orthorhombic Al3CuTi2 [Cmmm] by DFT-HSE06 => volume per atom 15.1 Å³ per atom
orthorhombic ordered Cd0.5Mg0.5S [Pmn21], ε_[001] = +1.2%, uniaxial by optB88-vdW => volume per atom 24.3 Å³ per atom